crystal	space group	method	remark	mean electron effective mass [m_e]
SrCa3O8	P2	PBEsol	-	1.22
RbAlC2O6	R-3	r2SCAN+D3(BJ)	-	1.38
Bi₄Te₃S₃	Pmn2₁	r2SCAN+D4	-	0.29
PbSrBa₂TeS₃	Pm	vdW-DF-cx	doubtful	0.59
NbLiF₆	Fm3̄m	PBEsol	doubtful	5.22
HgZn₂BeTe₄	P4̄2m	r2SCAN+SOC	doubtful	0.15
AuAg₂Rb₃Cl₆	C2/m	HSE06	-	0.63
GaMg₂AgSe₄	I4̄2m	PBEsol	-	0.13
CuCNTe	P6₃mc	PBEsol	-	0.67
In₃Zn₃AsP₂Te₃	Cm	PBEsol	-	0.04
MgScNS	P4/mmm	TASK	-	0.40
Ca₄Ba₂P₂SbAs	I4mm	r2SCAN-L	-	0.57
KCaCoH6	F-43m	M11-L	-	0.97
K₃CsH₄	I4/mmm	PBEsol	-	0.51
Sc₂B₂O₄SeS	Cm	LDA	-	1.41
CsRb3Te2	P-4m2	HSE06	-	0.32